With DFT-PBE, we obtain for a (110)-oriented film of Fe1 Rh1 (~11 Å thick, outermost Fe replaced by Mg) a magnetic moment per atom of 1.35 μ_B/atom.

Calculations on C3 Mo1 Nb1 W1 (010) (Amm2, orthorhombic) (film thickness 5.9 Å) with PET-OMat-S (machine-learned potential) yield a surface formation energy of 3.09 J m-2.

With DFT-PBE, we obtain for Al6P2As3Sb (Cm) an effective mass of electrons of 0.33 m_e.

With DFT-PBE, we obtain for the (100) surface of CoPt2Ni3 (C2/m) (19.2 Å film) a density of states within about 0.2 eV of the Fermi energy of 1.361 states/eV per atom, a spin polarization near the Fermi level of -69.28 % and a maximum local spin moment of 1.966 Bohr magnetons.

Calculations on the (001) surface of B20 CoSi (P213) (4.4 Å film) with PBE+D2 yield a work function Φ of 4.64 eV. Experimentally, CoSi (P213) has a work function of 4.87 eV (polycrystal).

With PBE+D3(BJ), we obtain for Cl4 Zr1 (P2/c, monoclinic) (remark: doubtful) a mean distance to the closest neighbouring atom of 2.395 Å.

Calculations on Ni1 Ru1 (110) (P4/mmm, tetragonal) (film thickness 10.9 Å) with AM05 yield a density of states within about 0.2 eV of the Fermi energy of 1.585 states/eV per atom.

Calculations on Al1 O4 P1 (001) (P21, monoclinic) (film thickness 4.5 Å) with DFT-PBEsol yield a mean distance to the closest neighbouring atom of 1.578 Å, a film thickness measured between the outermost atomic centers of 2.392 Å and a minimum interatomic distance of 1.531 Å.